DFT results

DFT (PBEsol) gives aluminum nitride (+1.6% uniaxial deformation along [11-20]) an energy relative to the unstrained cell of 2.520 meV/atom and a uniaxial stress, positive in tension of 4.870 GPa.

DFT (PBE) gives TaAg3 in Pm-3m (-1.5% uniaxial deformation along [111]) (remark: doubtful) an energy relative to the unstrained cell of 1.392 meV/atom.

rigid-ion Morse (force field) predicts that SnGeSi4O12 in C2 (-2.4% biaxial strain in the (001) plane) has an energy relative to the unstrained cell of 3.661 meV/atom and a mean in-plane stress, positive in tension of -1.741 GPa.

MACE-MPA-0 (machine-learned potential) gives Fe3Co2Ni7 in Pmm2 ((001)-plane biaxial strain: +3.6%, cell clamped out of plane) an energy relative to the unstrained cell of 34.73 meV/atom and a mean in-plane stress, positive in tension of 12.74 GPa.

PET-MAD-S 1.6 (machine-learned potential) predicts that PbZrO3 in Amm2 (+2% biaxial strain in the (001) plane, other dimensions held) has an energy relative to the unstrained cell of 12.15 meV/atom and a mean in-plane stress, positive in tension of 6.359 GPa.

PET-OMAD-S+D3(BJ) (machine-learned potential) gives MgZnO2 in P3m1 (-1% uniaxial strain along [0001]) an energy relative to the unstrained cell of 0.303 meV/atom and a uniaxial stress, positive in tension of -0.840 GPa.

MACE-MPA-0 (machine-learned potential) predicts that hexagonal nickel(II) sulfide (biaxially strained by +3.6% in the (0001) plane) has an energy relative to the unstrained cell of 20.57 meV/atom and a mean in-plane stress, positive in tension of 6.583 GPa.

Vashishta (force field) gives silica in Fd-3m (-2.4% uniaxial deformation along [111]) an energy relative to the unstrained cell of 1.993 meV/atom and a uniaxial stress, positive in tension of -1.495 GPa.

PET-OMat-S (machine-learned potential) gives hafnium titanate in P2_12_12 (biaxially strained by -3% in the (001) plane) an energy relative to the unstrained cell of 21.13 meV/atom and a mean in-plane stress, positive in tension of -9.821 GPa.

MEAM (force field) predicts that B2 CoFe in Pm-3m (+2.4% strain along [001], no Poisson relaxation) has an energy relative to the unstrained cell of 5.051 meV/atom and a uniaxial stress, positive in tension of 5.620 GPa.

PET-OMAD-S+D3(BJ) (machine-learned potential) predicts that MgZnSe2 in P3m1 ((0001)-plane biaxial strain: +1.6%, cell clamped out of plane) has an energy relative to the unstrained cell of 4.606 meV/atom and a mean in-plane stress, positive in tension of 1.915 GPa.

MACE-MPA-0 (machine-learned potential) predicts that CoVO4 in Cmmm (biaxially strained by +2% in the (100) plane) has an energy relative to the unstrained cell of 7.570 meV/atom and a mean in-plane stress, positive in tension of 5.809 GPa.

PBE+D3 gives SnSi in F-43m (biaxially strained by -1.5% in the (111) plane) an energy relative to the unstrained cell of 5.383 meV/atom and a mean in-plane stress, positive in tension of -2.111 GPa.

PET-OMat-S (machine-learned potential) gives cadmium germanium nitride in P3m1 ((0001)-plane biaxial strain: +3%, cell clamped out of plane) an energy relative to the unstrained cell of 17.20 meV/atom and a mean in-plane stress, positive in tension of 6.191 GPa.

Stillinger-Weber (force field) gives CdZnS2 in P63mc (+2% biaxial strain in the (10-10) plane, other dimensions held) an energy relative to the unstrained cell of 9.339 meV/atom and a mean in-plane stress, positive in tension of 3.150 GPa.

RPBE+D3 predicts that Ga4TeSe3 in P3m1 (biaxially strained by -1% in the (0001) plane) has an energy relative to the unstrained cell of 1.782 meV/atom and a mean in-plane stress, positive in tension of -1.030 GPa.

PET-MAD-S 1.6 (machine-learned potential) predicts that MoGeSi in Cmmm (-1.2% uniaxial deformation along [001]) has an energy relative to the unstrained cell of 2.670 meV/atom and a uniaxial stress, positive in tension of -4.938 GPa.

MACE-MPA-0 (machine-learned potential) gives MnFeNi2 in Pmmm ((010)-plane biaxial strain: +1.5%, cell clamped out of plane) an energy relative to the unstrained cell of 4.802 meV/atom and a mean in-plane stress, positive in tension of 4.251 GPa.

MACE-MPA-0 (machine-learned potential) gives Li2TaNbO6 in R3 (biaxially strained by -1.5% in the (0001) plane) an energy relative to the unstrained cell of 3.401 meV/atom and a mean in-plane stress, positive in tension of -3.416 GPa.

GFN1-xTB (tight binding) predicts that Al8As7Sb in Pm (biaxially strained by -1% in the (001) plane) has an energy relative to the unstrained cell of 1.303 meV/atom and a mean in-plane stress, positive in tension of -0.972 GPa.

MACE-MPA-0 (machine-learned potential) predicts that TiTaNb2Co8 in R3m (+3% biaxial strain in the (0001) plane) has an energy relative to the unstrained cell of 21.14 meV/atom and a mean in-plane stress, positive in tension of 8.575 GPa.

Tersoff (force field) predicts that 24R-silicon carbide in R3m ([1-100], [0001] shear strain component = +4.5%) has an energy relative to the unstrained cell of 12.23 meV/atom and a shear stress of 8.900 GPa.

rigid-ion Morse (force field) predicts that α-lithium aluminum oxide (biaxially strained by +1% in the (0001) plane) has an energy relative to the unstrained cell of 2.528 meV/atom and a mean in-plane stress, positive in tension of 5.014 GPa.

SevenNet-0 (machine-learned potential) predicts that Sc2TaNbO8 in P2 (-2.25% strain along [001], no Poisson relaxation) has an energy relative to the unstrained cell of 5.383 meV/atom and a uniaxial stress, positive in tension of -6.385 GPa.